We ran transition-state theory on optB88-vdW//r2SCAN+rVV10 on the reaction TiCl4 → TiCl3* + Cl* on Co (0001), bare (0.84 nm² surface unit cell, gas-phase pressure of 10 Pa) (remark: r2SCAN+rVV10 missed its lab check on sticking probabilities; the product can fall back, so it assumes a further step that takes 1 s) and found that its log10 of the net rate per site in s⁻¹, ignoring competing reactions (150 °C) is 0.7, its log10 of the net rate per site in s⁻¹, ignoring competing reactions (250 °C) is 0.7, its log10 of the net rate per site in s⁻¹, ignoring competing reactions (350 °C) is 0.7 and its log10 of the net rate per site in s⁻¹, ignoring competing reactions (450 °C) is 0.6. We ran transition-state theory on optB88-vdW//r2SCAN+rVV10 on the reaction O-H* + MoO2Cl2 → O-MoO2Cl* + HCl at a full inhibitor layer of aniline (bound by aniline + OH* → C6H6N* + H2O; 3.4 per nm²) on OH-terminated amorphous SiO2 (4.1 OH nm⁻²) (1.45 nm² surface unit cell, gas-phase pressure of 10 Pa) (remark: not checked against measurements; one patch of a glass that a learned potential made; the slab has a lower form; with estimated vibrations) and found that its log10 of the net rate per site in s⁻¹, ignoring competing reactions (250 °C) is -11.4, its log10 of the net rate per site in s⁻¹, ignoring competing reactions (400 °C) is -8.9 and its log10 of the net rate per site in s⁻¹, ignoring competing reactions (550 °C) is -7.3.